First-principles data

ordered CuIn0.5Ga0.5O2 [C2/m], at 7.5 GPa by r²SCAN → computed electronic band gap 1.02 eV
Pb2TiSnO6 [Pmm2] by LDA → computed min. direct gap 2.168 eV